DFT results

Calculations on tetragonal Sc3Ti3W2Zn4 (I4/mmm, #139) with optB88-vdW (remark: doubtful: it includes the strain energy of another functional's geometry) yield an alloy formation enthalpy from the P4/mmm parent compounds Ti3WZn2 and Sc3WZn2 of 16.30 meV per atom.